DD-PBE0 on HSE06 geometries run on monoclinic HfO2 in P21/c, interstitial Ti, charge +1, spin 1/2, about Ci symmetry, nucleus: Ti with 6 O at 2.02 to 2.52 Å and 2 Hf at 2.51 Å, part of the defect and with the most spin (remark: not checked against measurements) finished: ⁴⁷Ti quadrupolar coupling constant = 90.4 MHz